First-principles data

Task: estimate the LAK on r2SCAN geometries result for a Zn atom (bonded to 3 O and 1 H; to 4 O without the defect; 1.77 Å from the defect) at an O vacancy holding one H (charge +1; as H on metal; the missing O was bonded to 1 In, 1 Ga and 2 Zn; nearest metals Ga at 1.9 Å, Zn at 2.0 Å, In at 2.3 Å, Zn at 2.6 Å and Ga at 3.5 Å) in a-InGaZnO₄ (low density, 5.53 g/cc) (remark: such values missed their lab check; a learned potential made the glass).
Answer: quadrupole coupling C_Q of ⁶⁷Zn 19.8 MHz